| Formula | Space group | Case | Theory | Result |
|---|---|---|---|---|
| BiSb5WO12 | P1 | - | r2SCAN | static dielectric constant ε_0 20 |
| AlGaN2 | P-4m2 | (2+2) SL | PBEsol | atomic volume 11 A^3/atom |
| Mg3Cd3S4Te2 | P3m1 | - | HISS | calculated energy gap 1.7 eV |
| Cs3Rb3Au4I2 | C2/m | - | r2SCAN | effective mass of electrons 0.54 mₑ |